Computed values

ordered Ge₀.₅Si₀.₅O₂ in I-4 was studied in PBE, where its calculated minimum direct band gap equals 4.651 eV.
HfMn₃Fe₃SiGe₅ in P2 (biaxially strained by +1.6% in the (100) plane) was studied in PBEsol, where its magnetic moment equals 0.76 Bohr magnetons per atom.